DFT results

Formula	Functional	Remark	Energy of the configuration with broken surface bonds relative to the lowest-energy intact one [eV]
a 4-atom Re cluster on monolayer MoS2	r²SCAN+rVV10	this method missed its lab check; reactions weren't searched for, so a lower one may exist	-0.95
a 2-atom Co cluster on α-cristobalite SiO2(101) with 4.9 NH2 per nm²	r²SCAN+rVV10	the surface is metastable, as it has a lower form; this method missed its lab check; reactions weren't searched for, so a lower one may exist	-1.40
Pt_6 cluster on monolayer MoTe2	r²SCAN+rVV10	this method missed its lab check; reactions weren't searched for, so a lower one may exist	-2.50
Rh_2 cluster on the hydroxylated (-111) surface of monoclinic HfO2 with 2.3 nm⁻² terminal OH and 2.3 nm⁻² bridging OH	r²SCAN+rVV10	this method missed its lab check; reactions weren't searched for, so a lower one may exist	-0.37
3-atom antimony cluster on oxygen-covered Ru(0001) (1/4 monolayer, hcp hollows, 2×2)	r²SCAN+rVV10	the slab's magnetism may be an artefact; this method missed its lab check; reactions weren't searched for, so a lower one may exist	-0.03